| formula | space group | system | method | remark | magnetic moment [Bohr magnetons per atom] | measured |
|---|---|---|---|---|---|---|
| Fe6PtAu | P4/mmm | -0.75% [110] uniaxial strain | PBEsol | - | 2.0 | - |
| IrCo5 | Amm2 | external pressure of 6 GPa | PBEsol | - | 1.3 | - |
| CuCl2 | P-3m1 | - | PBEsol+D3(BJ) | - | 0.3 | - |
| V6Pt7Ga16 | Fm-3m | - | PBE | - | 0.2 | - |
| CdMnSeTe | R3m | spins alternating (10-10) planes | PBE | - | 0.0 | - |
| Fe3Si | Pm-3m | lattice fixed to that of Fe3Ge | r²SCAN | - | 2.0 | unstrained Fe3Si (DO3, Fm-3m): saturation moment per atom = 1.2 μB (extrapolated to 0 K) |
| CoNiTi2O6 | R3 | - | PBE | - | 0.5 | - |
| Mn3SeO6 | R3 | - | LAK | - | 0.7 | - |
| NaCrVO5 | Pmn2_1 | - | PBE+U | - | 0.0 | - |
| PdCoSi | Amm2 | - | PBEsol | - | 0.2 | - |
| PdPtNi6 | Pmm2 | FM | PBEsol | - | 0.6 | - |
| YCoS3 | Pm-3m | - | PBE | doubtful | 0.1 | - |
| WMn | Cmmm | - | r²SCAN | - | 0.8 | - |
| Eu6FeNiTl | Immm | - | PBE+U | - | 4.7 | - |
| Sr2TiRuO6 | P4/mmm | - | PBEsol | - | 0.1 | - |
| FeAg3 | Pm-3m | - | r2SCAN+rVV10 | not the ground state | 0.8 | - |